Computed values

Calculations on bilayer α-In2Se3 (tetrahedral sides facing each other) sliding from AcBbA BcCaB to AcBbA CaAbC stacking (in-plane lattice strained +4% along both axes, site letters run upward, cations lowercase and anions uppercase) with DFT-LDA (remark: the same calculation in r2SCAN+rVV10 missed its lab check) yield a width of a shear domain wall (Frenkel-Kontorova model) of 2.71 nm.